Compound; Space group; Case; Method; Remark; Result
clean diamond(001)-(2×1) surface; -; neutral Sn atom on C's site, 1.01 nm² cell; r2SCAN+rVV10; "a structure isn't fully relaxed; includes a rearrangement of the surface; its electronic state is in doubt"; QTAIM charge of the Sn atom in the top atomic layer 0.88 e
S3SeZn4; P-43m; Sn substituting for Zn, an ordered alloy; r2SCAN; -; "QTAIM charge of the Sn atom with the defect in the +2 charge state 1.57 e; QTAIM charge of the Sn atom with the defect in the +1 charge state 1.23 e; QTAIM charge of the Sn atom with the defect in the 0 charge state 1.01 e"
fluorinated rutile SnO2(110), with 9.3 F per nm²; -; "top Sn atom (originally bonded to 5 O and 1 F) carrying 3 acnac (the surface has 3 F fewer; acnac = 4-iminopent-2-en-2-olate), 1.29 nm² cell"; r2SCAN+rVV10; "a state may be metastable; crowded by its periodic images; sensitive to the slab's thickness"; "Bader partial charge on the tin atom 2.53 e; sum of the Bader charges of the ligands -1.46 e; outward displacement Δz of the tin atom 2.50 Å; shortest bond distance from the Sn atom to the surface 2.10 Å; remaining back-bond count of the Sn atom to the surface 1"
AlGa3P4; P-43m; Sn substituting for Ga, an ordered alloy; r2SCAN; -; QTAIM charge of the Sn atom with the defect in the +1 charge state 1.08 e